DFT results

When Be-doped SiGe (F-43m, 7.3×10²⁰ cm⁻³, 3.12% of Si sites substituted) (non-SOC calculation, ordered alloy host at its undoped r2SCAN lattice constants, periodic neutral impurity array) is calculated with LAK on r²SCAN geometries (remark: not checked against measurements), the v_doped/v_undoped (band velocity at the Fermi surface, supercell folding corrected) is 0.98, the spectral weight of the unfolded band at the Fermi surface is 80 %, the fraction of the band's weight on beryllium at the Fermi surface is 5.3 % and the host band weight on the substitution site before doping (at the Fermi surface) is 1.3 %. We ran DFT (r2SCAN) on BP (space group F-43m) doped with S to 1.3×10²¹ cm⁻³ (3.12% substitution of P) (neutral dopants in a periodic supercell, undoped r2SCAN lattice parameters, without SOC) (remark: not checked against measurements) and found that its v_doped/v_undoped (band velocity at the Fermi surface, supercell folding corrected) is 0.95, its spectral weight of the unfolded band at the Fermi surface is 90 %, its fraction of the band's weight on sulfur at the Fermi surface is 5.2 % and its host band weight on the substitution site before doping (at the Fermi surface) is 1.9 %. When Si-doped AlP (F-43m, 3.8×10²⁰ cm⁻³, 1.56% of Al sites substituted) (neutral dopants in a periodic supercell, undoped r2SCAN lattice parameters, without SOC) is calculated with DFT (r2SCAN) (remark: not checked against measurements), the v_doped/v_undoped (band velocity at the Fermi surface, supercell folding corrected) is 0.97, the spectral weight of the unfolded band at the Fermi surface is 95 %, the fraction of the band's weight on silicon at the Fermi surface is 3.9 % and the host band weight on the substitution site before doping (at the Fermi surface) is 0.8 %. We ran TASK on r²SCAN geometries on Zn2SnO4 (P4122) with Ti on 12.5% of the Sn sites (1.5×10²¹ cm⁻³) (periodic array of neutral dopants, at the undoped r2SCAN lattice, no spin-orbit coupling) (remark: not checked against measurements) and found that its conduction band velocity renormalization v/v_undoped at the nominal Fermi level for one electron per dopant (corrected for Brillouin-zone folding) is 0.95, its fraction of spectral weight remaining in the unfolded conduction band at the one-electron-per-dopant filling level is 85 %, its Ti character of the conduction band at the Fermi level corresponding to one electron per dopant is 9.0 % and its projected weight of the undoped conduction band on the atom to be replaced, at the level one electron per dopant would reach is 3.1 %. When Sc-doped GaAs (F-43m, 6.9×10²⁰ cm⁻³, 3.12% of Ga sites substituted) (neutral dopants in a periodic supercell, undoped r2SCAN lattice parameters, without SOC) is calculated with DFT (r2SCAN) (remark: not checked against measurements), the conduction band velocity renormalization v/v_undoped at the nominal Fermi level for one electron per dopant (corrected for Brillouin-zone folding) is 0.87, the fraction of spectral weight remaining in the unfolded conduction band at the one-electron-per-dopant filling level is 67 %, the Sc character of the conduction band at the Fermi level corresponding to one electron per dopant is 12 % and the projected weight of the undoped conduction band on the atom to be replaced, at the level one electron per dopant would reach is 1.9 %. When GaSb (F-43m) with Si on 3.12% of the Ga sites (5.5×10²⁰ cm⁻³) (periodic array of neutral dopants, at the undoped r2SCAN+rVV10 lattice, no spin-orbit coupling) is calculated with LAK on r²SCAN geometries (remark: not checked against measurements), the v_doped/v_undoped (band velocity at the Fermi surface, supercell folding corrected) is 0.98, the spectral weight of the unfolded band at the Fermi surface is 83 %, the fraction of the band's weight on silicon at the Fermi surface is 5.4 % and the host band weight on the substitution site before doping (at the Fermi surface) is 1.5 %. We ran TASK on r²SCAN+rVV10 geometries on hexagonal 2H-MoTe2 (P63/mmc) with Te sites 1% occupied by Se (2.6×10²⁰ dopants/cm³) (bulk layered material, ordered neutral dopants, lattice constants fixed at pristine r2SCAN+rVV10 values, SOC neglected) (remark: not checked against measurements) and found that its conduction band velocity renormalization v/v_undoped at the nominal Fermi level for one electron per dopant (corrected for Brillouin-zone folding) is 0.99, its fraction of spectral weight remaining in the unfolded conduction band at the one-electron-per-dopant filling level is 99 %, its Se character of the conduction band at the Fermi level corresponding to one electron per dopant is 0.1 % and its projected weight of the undoped conduction band on the atom to be replaced, at the level one electron per dopant would reach is 0.2 %. When InAs (F-43m) with Al on 3.12% of the In sites (5.6×10²⁰ cm⁻³) (periodic array of neutral dopants, at the undoped r2SCAN+rVV10 lattice, no spin-orbit coupling) is calculated with TASK on r²SCAN geometries (remark: not checked against measurements), the conduction band velocity renormalization v/v_undoped at the nominal Fermi level for one electron per dopant (corrected for Brillouin-zone folding) is 0.99, the fraction of spectral weight remaining in the unfolded conduction band at the one-electron-per-dopant filling level is 98 %, the Al character of the conduction band at the Fermi level corresponding to one electron per dopant is 0.8 % and the projected weight of the undoped conduction band on the atom to be replaced, at the level one electron per dopant would reach is 1.8 %. We ran TASK on r²SCAN geometries on Se-substituted In2O3 (Ia-3, 2.08% of O atoms replaced, dopant density 9.5×10²⁰ cm⁻³) (neutral dopants in a periodic supercell, undoped r2SCAN lattice parameters, without SOC) (remark: not checked against measurements) and found that its conduction band velocity renormalization v/v_undoped at the nominal Fermi level for one electron per dopant (corrected for Brillouin-zone folding) is 1, its fraction of spectral weight remaining in the unfolded conduction band at the one-electron-per-dopant filling level is 96 %, its Se character of the conduction band at the Fermi level corresponding to one electron per dopant is 1.4 % and its projected weight of the undoped conduction band on the atom to be replaced, at the level one electron per dopant would reach is 0.9 %. When GaN (P63mc) with Sb on 2.78% of the N sites (1.2×10²¹ cm⁻³) (periodic array of neutral dopants, at the undoped r2SCAN lattice, no spin-orbit coupling) is calculated with DFT (r2SCAN) (remark: not checked against measurements), the conduction band velocity renormalization v/v_undoped at the nominal Fermi level for one electron per dopant (corrected for Brillouin-zone folding) is 0.98, the fraction of spectral weight remaining in the unfolded conduction band at the one-electron-per-dopant filling level is 89 %, the Sb character of the conduction band at the Fermi level corresponding to one electron per dopant is 1.0 % and the projected weight of the undoped conduction band on the atom to be replaced, at the level one electron per dopant would reach is 1.8 %. When rutile GeO2 (P42/mnm) containing 1.5×10²¹ cm⁻³ substitutional Mo on Ge sites (4.17% site fraction) (neutral dopants in a periodic supercell, undoped r2SCAN lattice parameters, without SOC) is calculated with LAK on r²SCAN geometries (remark: not checked against measurements), the conduction band velocity renormalization v/v_undoped at the nominal Fermi level for one electron per dopant (corrected for Brillouin-zone folding) is 0.90, the fraction of spectral weight remaining in the unfolded conduction band at the one-electron-per-dopant filling level is 84 %, the Mo character of the conduction band at the Fermi level corresponding to one electron per dopant is 5.8 % and the projected weight of the undoped conduction band on the atom to be replaced, at the level one electron per dopant would reach is 2.4 %.